First-principles data

Calculations on Ta2SrO6 (P4/mmm) (calculated at 600 K) with r2SCAN yield a frequency below which heat is carried (50%) of 110 cm-1 and a frequency below which heat is carried (90%) of 336 cm-1.

Calculations on Cr4InCoSe8 (F-43m) (calculated at 300 K) with r2SCAN yield a frequency below which heat is carried (50%) of 41 cm-1 and a frequency below which heat is carried (90%) of 127 cm-1.

With r2SCAN, we obtain for AuNaF4 (I4/mcm) (calculated at 300 K) a frequency below which heat is carried (50%) of 46 cm-1 and a frequency below which heat is carried (90%) of 230 cm-1.

With r2SCAN, we obtain for NbRhBa2O6 (Fm-3m) (calculated at 300 K) a frequency below which heat is carried (50%) of 80 cm-1 and a frequency below which heat is carried (90%) of 260 cm-1.

Calculations on ordered ZnTe0.8Se0.2 (P3m1) (calculated at 300 K) with r²SCAN+rVV10 yield a frequency below which heat is carried (50%) of 37 cm-1 and a frequency below which heat is carried (90%) of 73 cm-1.

With r2SCAN, we obtain for Ta6S (C2/c) (calculated at 600 K) a frequency below which heat is carried (50%) of 49 cm-1 and a frequency below which heat is carried (90%) of 143 cm-1.

Calculations on TaEuNaKO5 (P4/nmm) (calculated at 300 K) with r2SCAN yield a frequency below which heat is carried (50%) of 45 cm-1 and a frequency below which heat is carried (90%) of 226 cm-1.

With r2SCAN, we obtain for Zn2BO4H (P2_1) (calculated at 300 K) a frequency below which heat is carried (50%) of 45 cm-1 and a frequency below which heat is carried (90%) of 93 cm-1.

Calculations on Mg2MnWO6 (R3) (at 300 K) with r²SCAN+U yield a frequency below which heat is carried (50%) of 62 cm-1 and a frequency below which heat is carried (90%) of 122 cm-1.

Calculations on Na4Al3Si3O12Cl (P-43n) (at 600 K) with r2SCAN yield a frequency below which heat is carried (50%) of 45 cm-1 and a frequency below which heat is carried (90%) of 187 cm-1.

With r²SCAN+rVV10, we obtain for TaAgCaS4 (Cmcm) (calculated at 300 K) a frequency below which heat is carried (50%) of 35 cm-1 and a frequency below which heat is carried (90%) of 155 cm-1.

With r²SCAN+rVV10, we obtain for Ca3AsCl3 (Pm-3m) (calculated at 600 K) a frequency below which heat is carried (50%) of 50 cm-1 and a frequency below which heat is carried (90%) of 155 cm-1.

With r2SCAN, we obtain for ordered Mg0.5Zn0.5O (R-3m) (calculated at 600 K) a frequency below which heat is carried (50%) of 124 cm-1 and a frequency below which heat is carried (90%) of 386 cm-1.

With r²SCAN+rVV10, we obtain for Sr5P4 (Cmce) (at 300 K) a frequency below which heat is carried (50%) of 38 cm-1 and a frequency below which heat is carried (90%) of 118 cm-1.

Calculations on ordered CuGaTe1.5S0.5 (C2) (calculated at 300 K) with r²SCAN+rVV10 yield a frequency below which heat is carried (50%) of 38 cm-1 and a frequency below which heat is carried (90%) of 71 cm-1.

With r2SCAN, we obtain for AgYSe2 (P2_12_12_1) (calculated at 300 K) a frequency below which heat is carried (50%) of 22 cm-1 and a frequency below which heat is carried (90%) of 122 cm-1.